First-principles data

Q: What does r2SCAN+rVV10 give for the etch step (*Si)SiF3 + HF(g) + HF(g) → *SiH + HF(g) + SiF4(g) (HF breaking the last Si-Si back bond, with a second HF as the proton's relay; once the site has reacted with 2 HF) on Si(111) terminated with one H per outermost Si atom (simulation cell with a 1.15 nm² cross-section parallel to the surface) (remark: this method missed its lab check on barriers)?
A: The activation barrier (from the adsorbed state) is 1.65 eV, the transition-state energy (relative to the separated reactants) is 0.98 eV and the reverse barrier (from an intermediate) is 3.27 eV.

Task: estimate the r2SCAN+rVV10 result for the etch step (*O)3Ti(OH) + HF(g) → (*O)3TiF + H2O(g) (HF replacing OH; Ti in place of the reacting Si atom) on low-cristobalite SiO2(101) carrying 4.9 single silanol (≡Si–OH) sites per nm² (computational cell spanning 1.63 nm² in the surface plane) (remark: this method missed its lab check on barriers; a higher saddle may lie on the way; the saddle covers only a later part of the step).
Answer: activation barrier (from the start of the path) 0.14 eV, transition-state energy (relative to the separated reactants) -0.97 eV and overall barrier (largest rise from any state to a later one, desorption included) 0.73 eV

Q: What does RPBE//r2SCAN+rVV10 give for the reaction H* + H* → H2(g) (recombinative desorption; both atoms leave one Si atom) with both atoms from the first of two neighbouring top atoms that aren't dimerised (SiH-H and SiH-H) on H-covered Ge(001)-2×1, with its top layer of Si (2.56 nm² cell) (remark: r2SCAN+rVV10 missed its lab check on barriers; the saddle covers only part of the step)?
A: The activation barrier is 1.90 eV and the reverse barrier (from the adsorbed products) is 0.49 eV.